Calculated properties

| compound | space group | system | theory | remark | result |
|---|---|---|---|---|---|
| Sc12Ni6In | Im-3 | - | DFT (r2SCAN) | the magnetic order is undecided | maximum magnetic moment on an individual atom 0.07 μB; saturation magnetization 0.07 T; abs(P(EF)) 21 %; magnetic energy difference ΔE = E_other − EFM (lowest-energy other order) 3 meV per magnetic atom |
| Hg2ZnS3 | Cmc21 | (110) surface | DFT (r2SCAN) | - | E_surf 0.28 J/m² |
| CuHg2GaS4 | I-4 | - | hybrid DFT (HSE06) | - | E_f -0.48 eV atom⁻¹ |
| Mo2Te3Se | P3m1 | (10-15) face | r²SCAN+rVV10 | may be polar | E_surf 0.88 J/m² |